First-principles data

With PBEsol on HSE06 geometries, we obtain for N on O's site next to interstitial H in MgO (Fm-3m) (charge -1, spin 1/2, about Cs symmetry, nucleus: O with 1 H at 1.91 Å and 6 Mg at 2.02 to 2.26 Å, 1.91 Å from the atom with the most spin, mean of 2 alike) (remark: this charge is never the stable one; the sign means little, as η is near 1) a ¹⁷O quadrupole coupling constant of 0.69 MHz.
With DFT (PBEsol), we obtain for Ti substituting for Ru at the coincidence interface of RuAl(110) with O-terminated α-quartz SiO2(0001) (one solute atom per 1.26 nm², matched at 10:6 surface cells, rotated by 0°, SiO2 strained by 1.1% and -1%) (remark: the same calculation in r2SCAN missed its lab check; an idealized interface, with no sites tried inside the SiO2; the partner has distorted; the interface was relaxed in a higher electronic state; the conductor would break within itself first; the fracture surfaces are metastable; the bare oxygen-rich face may have a lower form) a change in Griffith work of interfacial separation per solute atom (Rice-Wang, negative if embrittling), solute on the RuAl fracture surface of 0.25 eV.
With HSE06 hybrid DFT, we obtain for missing O atom near the interface of amorphous HfO2 with amorphous Al2O3 (at a depth of 0.9 Å in amorphous HfO2 from interface 1) (remark: one site in one model; a metastable level; a nearby site is lower; a lower state of another sort isn't counted; this method missed its lab check) a (+1/0) charge transition level above the a-HfO2 VBM of 3.15 eV.
With binary-encounter-Bethe (BEB) theory on G0W0 levels//ωB97X-D3(BJ), we obtain for gaseous COCl2 (name: carbonyl chloride) (remark: not checked against measurements) a Maxwellian-averaged ionization rate coefficient at an electron temperature of 2 eV of 9.9e-17 m³/s, a Maxwellian-averaged ionization rate coefficient at an electron temperature of 3 eV of 1.1e-15 m³/s, a Maxwellian-averaged ionization rate coefficient at an electron temperature of 5 eV of 9.3e-15 m³/s and a Maxwellian-averaged ionization rate coefficient at an electron temperature of 10 eV of 5.6e-14 m³/s.
With HSE06 hybrid DFT, we obtain for Zr on Si's site next to interstitial K in α-quartz SiO2 (P3221) (charge 0, spin 1/2, about C1 symmetry, nucleus: O with 1 Si at 1.58 Å, 1 Zr at 2.02 Å and 1 K at 2.58 Å, 2.02 Å from the atom with the most spin) (remark: this charge is never the stable one) an isotropic ¹⁷O HFCC of -7.06 MHz, an axial component of the ¹⁷O hyperfine tensor, (A∥ − A_iso)/2 of -2.06 MHz, a ¹⁷O quadrupole coupling constant of -3.20 MHz, an asymmetry of the EFG tensor of 0.15, a spin-up minus spin-down electron count in the atom's Voronoi cell of 0.045 electrons and a Ns↑ − Ns↓ in the atom's PAW sphere of 0.001 electrons.
Calculations on antipolar orthorhombic Pbca HfO2 with a lanthanum cation fraction of 6.25% and a compensating oxygen-vacancy concentration of 1.56% of O sites (+1% biaxial strain relative to the polar phase's (001) plane, lowest-energy orientation for this phase, one Hf30La2O63 SQS cell) with r2SCAN meta-GGA (remark: not checked against measurements) yield a shortest cell edge in the pseudocubic setting of 5.005 angstrom, an intermediate pseudocubic lattice parameter of 5.107 angstrom and a pseudocubic long-axis length of 5.334 angstrom.
Calculations on the ligand transfer F* + TiCl4 → Cl* + TiFCl3, which hands Cl to a top Hf atom (originally bonded to 5 F and 3 O; already with 2 Cl in place of as many F; already 2.8 Å from its original site) on fluorinated m-HfO2(-111) with 18.3 F/nm² (surface unit cell of 1.31 nm²) with HSE06-D3(BJ)//r2SCAN+rVV10 (remark: r2SCAN+rVV10 missed its lab check on barriers; a higher saddle may lie on the way; a ligand has nearly transferred in the adsorbed state; a lower path may exist; the barrier may be largely the molecule's release from another site; the starting surface has a lower form; the surface is metastable, as it has a lower form) yield an activation energy from the adsorbed state of 1.54 eV.
Calculations on an O atom (of a hydroxyl; neighbours Zn at 2.07 Å (which has 4 O), In at 2.22 Å (6 O), In at 2.35 Å (6 O); H at 0.974 Å; 0.97 Å from the defect) at interstitial H (charge +1; as a hydroxyl; nearest metals Zn at 2.4 Å, In at 2.5 Å, Zn at 2.5 Å, In at 2.6 Å and Zn at 3.0 Å) in a-In-Zn-O (cation ratio In:Zn = 1:3) (1 eV broadening applied, energy calibrant: measured ZnO peak) with LAK with a full core hole on r2SCAN geometries (remark: not checked against measurements; a learned potential made the glass) yield an O K-edge absorption cross section at the 1st of 3 peaks of 1.61 Mb, a σ_peak (O K-edge, 2nd of 3 peaks) of 0.94 Mb and an O K-edge NEXAFS cross section at the 3rd of 3 maxima of 0.40 Mb.
With r2SCAN meta-GGA, we obtain for a Zn atom (bonded to 4 O; 2.99 Å from the defect) at an O vacancy holding one H (charge +1; as H on metal; the missing O was bonded to 2 In and 1 Ga; nearest metals Ga at 1.9 Å, In at 2.3 Å, In at 2.3 Å, Zn at 3.0 Å and In at 3.7 Å) in non-crystalline In–Ga–Zn oxide with [In]:[Ga]:[Zn] = 1:2:1 (remark: not checked against measurements; a learned potential made the glass; without the cell's charged background, about 0.2 eV higher per unit of positive charge; with the core hole its sign may differ) an initial-state Zn 1s binding energy relative to the average for zinc in the defect-free film of 0.03 eV and an initial-state Zn 1s core-level shift (CLS) from the same atom's binding energy in the pristine structure of 0.10 eV.
Calculations on the nearest metal to an H on metal at an O vacancy holding one H (charge +1) in a-Ga-Zn-O (cation ratio Ga:Zn = 2:1) with LAK on r2SCAN geometries (remark: such values missed their lab check; a learned potential made the glass; some sites include a lasting rearrangement of the glass) yield a mean absolute ⁷¹Ga quadrupolar coupling constant C_Q over 23 sites where that atom is Ga of 18.6 MHz, an absolute ⁷¹Ga C_Q (lowest of 23 sites where that metal is Ga) of 8.6 MHz, a maximum absolute ⁷¹Ga quadrupolar coupling constant C_Q among 23 sites where that atom is Ga of 28.4 MHz, a 1σ width of the distribution of ⁷¹Ga quadrupolar coupling magnitudes C_Q over 23 sites where that atom is gallium of 6.1 MHz, an average magnitude of ⁷¹Ga C_Q in GaO_3H_1 environments (18 sites) of 19.3 MHz and an average magnitude of ⁷¹Ga C_Q in GaO_4H_1 environments (5 sites) of 15.7 MHz.
Calculations on the protonolysis reaction B(CH3)3(g) + CH3SH(g) → B(CH3)2(SCH3)(g) + CH4(g) with ωB97X-D3(BJ) yield an activation entropy at 298 K and 1 bar relative to the separated reactants on the singlet surface of -180.8 J/(mol K) and a ZPE contribution to ΔH‡ relative to the separated reactants on the singlet surface of 7.3 kJ/mol.
Calculations on an O atom (neighbours Ga at 1.86 Å (which has 4 O), Ga at 1.95 Å (5 O), In at 2.13 Å (4 O); 3.25 Å from the defect) at an O vacancy holding one H (charge 0; as H on metal; the missing O was bonded to 2 In and 2 Ga; nearest metals Ga at 2.0 Å, Ga at 2.0 Å, In at 2.5 Å, In at 2.5 Å and In at 3.5 Å) in non-crystalline In–Ga–Zn oxide with [In]:[Ga]:[Zn] = 2:3:1 with HSE06 on r2SCAN geometries (remark: a learned potential made the glass; this form is never the stable one in HSE06) yield a Ns↑ − Ns↓ in the atom's PAW sphere of 0.006 electrons and an α minus β p-electron population in the atom's PAW sphere of 0.042 electrons.
With HSE06 ΔSCF, we obtain for a Zr atom (bonded to 7 O at 1.99 to 2.62 Å; 3.3 Å from the defect's centre; 1.5 Å into the orthorhombic Hf0.5Zr0.5O2 from the interface) at an O vacancy with added N (charge +5; 1.0 Å into the amorphous SiO2 from the interface) in a stack of o-phase Hf0.5Zr0.5O2(100) on an amorphous SiO2 layer (remark: atoms' shifts narrowly missed their lab check; one small model of the interface; the alloy is an ordered stand-in; includes a wider rearrangement of the stack; atoms move off their sites; the passivant doesn't stay bonded at the defect) a defect-induced shift in the Zr 3d binding energy of the same atom of 1.20 eV.
With LAK on r2SCAN geometries, we obtain for an O atom (bonded to 1 In and 2 Ga; 2.58 Å from the defect) at an O vacancy (charge +2; the missing O was bonded to 3 In and 1 Ga; nearest metals In at 2.3 Å, In at 2.4 Å, Ga at 2.4 Å, In at 2.5 Å and Ga at 3.7 Å) in non-crystalline In–Ga–Zn oxide with [In]:[Ga]:[Zn] = 3:2:1 (remark: such values missed their lab check; a learned potential made the glass) a ¹⁷O quadrupole coupling C_Q (eQV_zz/h) of 4.36 MHz.
Calculations on a tantalum atom occupying a tungsten lattice site complexed with a nitrogen atom occupying a sulfur lattice site in tungstenite (WS2) (No. 194) (2H polytype, at the measured lattice, charge 0, atom: W with 1 N at 2.00 Å and 5 S at 2.40 to 2.43 Å, 2.0 Å from the defect) with r2SCAN ΔSCF (remark: such values missed their lab check, which had only other elements) yield an EB(W 4f) − EB(W 4f, perfect crystal) of -0.16 eV, an initial-state term of ΔEB(W 4f) (defective minus perfect crystal) of -0.12 eV and a final-state contribution to the W 4f core-level shift relative to the perfect crystal of -0.04 eV.
With r2SCAN meta-GGA, we obtain for mode I cleavage on (111) in IrAl (No. 221) (interlayer spacing 0.86 Å at the cut, Al termination on one face and Ir on the other) (remark: r2SCAN probably overstates the clean faces' magnetism) a traction at a rigid opening displacement of 1.4 Å of 21.8 GPa, a traction at a rigid opening displacement of 1.9 Å of 12.6 GPa, a traction at a rigid opening displacement of 2.6 Å of 4.53 GPa and a traction at a rigid opening displacement of 3.6 Å of 1.19 GPa.